At the r2SCAN level, Li2PtSb [F-43m] shows a volume per atom of 16 Å^3/atom.